Computed values

crystal & symmetry & method & result \\
\hline
SrCu2Ga3 & Cmcm & r²SCAN & N_4d(EF) of Sr in states/(eV·Sr atom) 0.28; N_3d(EF) of Cu in states/(eV·Cu atom) 0.063; N_4s(EF) of Ga in states/(eV·Ga atom) 0.016; N_4p(EF) of Ga in states/(eV·Ga atom) 0.19 \\
Sc3Ir2Zn & Cmmm & r²SCAN & N_3d(EF) of Sc in states/(eV·Sc atom) 0.55; N_5d(EF) of Ir in states/(eV·Ir atom) 0.19; N_3d(EF) of Zn in states/(eV·Zn atom) 0.023 \\
Ni2Pd3Au & P4/mmm & r²SCAN & N_3d(EF) of Ni in states/(eV·Ni atom) 1.60; N_4d(EF) of Pd in states/(eV·Pd atom) 0.63; N_5d(EF) of Au in states/(eV·Au atom) 0.16 \\
Mg5TiAu6 & Immm & r²SCAN & N_3d(EF) of Ti in states/(eV·Ti atom) 2.01; N_5d(EF) of Au in states/(eV·Au atom) 0.073 \\
Pd12Sn3Te & P4/mmm & r²SCAN & N_4d(EF) of Pd in states/(eV·Pd atom) 0.22; N_5s(EF) of Sn in states/(eV·Sn atom) 0.040; N_5p(EF) of Sn in states/(eV·Sn atom) 0.20; N_5s(EF) of Te in states/(eV·Te atom) 0.058; N_5p(EF) of Te in states/(eV·Te atom) 0.84 \\
Zr4ZnC2S & P-6m2 & r²SCAN & N_4d(EF) of Zr in states/(eV·Zr atom) 0.81; N_3d(EF) of Zn in states/(eV·Zn atom) 0.018; N_2p(EF) of C in states/(eV·C atom) 0.13; N_3p(EF) of S in states/(eV·S atom) 0.044 \\
NbCoB & Pnma & r²SCAN & N_4d(EF) of Nb in states/(eV·Nb atom) 0.68; N_3d(EF) of Co in states/(eV·Co atom) 1.05; N_2p(EF) of B in states/(eV·B atom) 0.20 \\
LaYPd5Ga2 & P4/mmm & r²SCAN & N_5d(EF) of La in states/(eV·La atom) 0.46; N_4f(EF) of La in states/(eV·La atom) 0.042; N_4d(EF) of Y in states/(eV·Y atom) 1.11; N_4d(EF) of Pd in states/(eV·Pd atom) 0.23; N_4s(EF) of Ga in states/(eV·Ga atom) 0.034; N_4p(EF) of Ga in states/(eV·Ga atom) 0.55 \\
Co5NiPt6 & Immm & r²SCAN & N_3d(EF) of Co in states/(eV·Co atom) 0.97; N_3d(EF) of Ni in states/(eV·Ni atom) 1.05; N_5d(EF) of Pt in states/(eV·Pt atom) 0.32 \\
Mg3GaBi2 & C2/m & r2SCAN+rVV10 & N_4s(EF) of Ga in states/(eV·Ga atom) 0.19; N_4p(EF) of Ga in states/(eV·Ga atom) 0.23; N_6s(EF) of Bi in states/(eV·Bi atom) 0.008; N_6p(EF) of Bi in states/(eV·Bi atom) 0.46 \\
HfIrPtCu & Pmmm & r²SCAN & N_5d(EF) of Hf in states/(eV·Hf atom) 0.17; N_5d(EF) of Ir in states/(eV·Ir atom) 0.11; N_5d(EF) of Pt in states/(eV·Pt atom) 0.082; N_3d(EF) of Cu in states/(eV·Cu atom) 0.083 \\
Ca2MgCu3Ga4 & P-4m2 & r²SCAN & N_3d(EF) of Ca in states/(eV·Ca atom) 0.40; N_3d(EF) of Cu in states/(eV·Cu atom) 0.11; N_4s(EF) of Ga in states/(eV·Ga atom) 0.049; N_4p(EF) of Ga in states/(eV·Ga atom) 0.61 \\
Cu6Al5 & Cmmm & r²SCAN & N_3d(EF) of Cu in states/(eV·Cu atom) 0.061; N_3p(EF) of Al in states/(eV·Al atom) 0.24 \\
IrPd2Al2 & Cmmm & r²SCAN & N_5d(EF) of Ir in states/(eV·Ir atom) 0.094; N_4d(EF) of Pd in states/(eV·Pd atom) 0.13; N_3p(EF) of Al in states/(eV·Al atom) 0.13 \\
Sr2Mg4Au3Zn & P-4m2 & r²SCAN & N_4d(EF) of Sr in states/(eV·Sr atom) 0.79; N_5d(EF) of Au in states/(eV·Au atom) 0.043; N_3d(EF) of Zn in states/(eV·Zn atom) 0.004 \\
Y2Pt6CuB & R-3m & r²SCAN & N_4d(EF) of Y in states/(eV·Y atom) 0.39; N_5d(EF) of Pt in states/(eV·Pt atom) 0.24; N_3d(EF) of Cu in states/(eV·Cu atom) 0.13; N_2p(EF) of B in states/(eV·B atom) 0.28 \\
Ti3NbSn2 & P-3m1 & r²SCAN & N_3d(EF) of Ti in states/(eV·Ti atom) 0.83; N_4d(EF) of Nb in states/(eV·Nb atom) 0.36; N_5s(EF) of Sn in states/(eV·Sn atom) 0.019; N_5p(EF) of Sn in states/(eV·Sn atom) 0.087 \\
La2Ni3PdGa4 & P-4m2 & r²SCAN & N_5d(EF) of La in states/(eV·La atom) 0.84; N_4f(EF) of La in states/(eV·La atom) 0.091; N_3d(EF) of Ni in states/(eV·Ni atom) 0.64; N_4d(EF) of Pd in states/(eV·Pd atom) 0.32; N_4s(EF) of Ga in states/(eV·Ga atom) 0.054; N_4p(EF) of Ga in states/(eV·Ga atom) 0.65 \\
Ba8RhIn2 & C2/m & r²SCAN & N_5d(EF) of Ba in states/(eV·Ba atom) 0.62; N_4d(EF) of Rh in states/(eV·Rh atom) 0.18; N_5s(EF) of In in states/(eV·In atom) 0.011; N_5p(EF) of In in states/(eV·In atom) 0.56 \\
ordered Ba0.25Sr0.75Zn2 & P3m1 & r²SCAN & N_5d(EF) of Ba in states/(eV·Ba atom) 0.90; N_4d(EF) of Sr in states/(eV·Sr atom) 0.78; N_3d(EF) of Zn in states/(eV·Zn atom) 0.007 \\
LaAuBi2 & I4/mmm & r2SCAN+rVV10 & N_5d(EF) of La in states/(eV·La atom) 0.27; N_4f(EF) of La in states/(eV·La atom) 0.14; N_5d(EF) of Au in states/(eV·Au atom) 0.065; N_6s(EF) of Bi in states/(eV·Bi atom) 0.023; N_6p(EF) of Bi in states/(eV·Bi atom) 0.48 \\
Pt3CuB & R-3m & r²SCAN & N_5d(EF) of Pt in states/(eV·Pt atom) 0.48; N_3d(EF) of Cu in states/(eV·Cu atom) 0.31; N_2p(EF) of B in states/(eV·B atom) 0.17 \\
SrCaIr2N2 & P-4m2 & r²SCAN & N_4d(EF) of Sr in states/(eV·Sr atom) 0.11; N_3d(EF) of Ca in states/(eV·Ca atom) 0.10; N_5d(EF) of Ir in states/(eV·Ir atom) 0.42; N_2p(EF) of N in states/(eV·N atom) 0.19 \\
U2MnC3 & Immm & r²SCAN & N_6d(EF) of U in states/(eV·U atom) 0.16; N_5f(EF) of U in states/(eV·U atom) 1.16; N_3d(EF) of Mn in states/(eV·Mn atom) 0.33; N_2p(EF) of C in states/(eV·C atom) 0.11 \\
Zr3CNS & P-3m1 & r²SCAN & N_4d(EF) of Zr in states/(eV·Zr atom) 0.50; N_2p(EF) of C in states/(eV·C atom) 0.055; N_2p(EF) of N in states/(eV·N atom) 0.093; N_3p(EF) of S in states/(eV·S atom) 0.056 \\
Ti3Ir4Zn & Pmma & r²SCAN & N_3d(EF) of Ti in states/(eV·Ti atom) 0.91; N_5d(EF) of Ir in states/(eV·Ir atom) 0.65; N_3d(EF) of Zn in states/(eV·Zn atom) 0.011 \\
Sc5Mg5Ag2 & C2/m & r²SCAN & N_3d(EF) of Sc in states/(eV·Sc atom) 1.50; N_4d(EF) of Ag in states/(eV·Ag atom) 0.052 \\
Sr2NiZnGa2 & Ibam & r²SCAN & N_4d(EF) of Sr in states/(eV·Sr atom) 0.60; N_3d(EF) of Ni in states/(eV·Ni atom) 0.81; N_3d(EF) of Zn in states/(eV·Zn atom) 0.014; N_4s(EF) of Ga in states/(eV·Ga atom) 0.030; N_4p(EF) of Ga in states/(eV·Ga atom) 0.66 \\
LaPt2In2 & I4/mmm & r²SCAN & N_5d(EF) of La in states/(eV·La atom) 0.77; N_4f(EF) of La in states/(eV·La atom) 0.13; N_5d(EF) of Pt in states/(eV·Pt atom) 0.35; N_5s(EF) of In in states/(eV·In atom) 0.081; N_5p(EF) of In in states/(eV·In atom) 0.54 \\
Sr2Pd3InSn4 & P-4m2 & r²SCAN & N_4d(EF) of Sr in states/(eV·Sr atom) 0.35; N_4d(EF) of Pd in states/(eV·Pd atom) 0.25; N_5s(EF) of In in states/(eV·In atom) 0.028; N_5p(EF) of In in states/(eV·In atom) 0.18; N_5s(EF) of Sn in states/(eV·Sn atom) 0.060; N_5p(EF) of Sn in states/(eV·Sn atom) 0.47 \\
Y13Sc3 & Amm2 & r²SCAN & N_4d(EF) of Y in states/(eV·Y atom) 0.74; N_3d(EF) of Sc in states/(eV·Sc atom) 0.80 \\
BaPt2P2 & P4/nmm & r²SCAN & N_5d(EF) of Ba in states/(eV·Ba atom) 0.60; N_5d(EF) of Pt in states/(eV·Pt atom) 0.36; N_3p(EF) of P in states/(eV·P atom) 0.45 \\